DFT results

| Compound | Symmetry | Theory | Remark | Energy of mixing from VP2O7 and TiP2O7 in the P21 structure [meV/atom] |
|---|---|---|---|---|
| triclinic TiVP$_4$O$_{14}$ | P1, triclinic | PBE+U | doubtful: it includes the strain energy of another functional's geometry | 0.575 |